{"formula": "4H-SiC", "sg": "P63mc", "case": "interstitial Fe, 4H polytype, neutral, 2 unpaired electrons, 1e20 defects/cm³, averaged over directions", "xc": "HSE06 (partly with r2SCAN force constants) + T-matrix and Boltzmann transport", "remark": "the same calculation in r2SCAN missed its lab check; leaves out scattering by the defect's spin or reorientation; from a small supercell, whose images affect the defect strongly", "κL (300 K, massless defect, IFC perturbation only) [W m⁻¹ K⁻¹]": 200}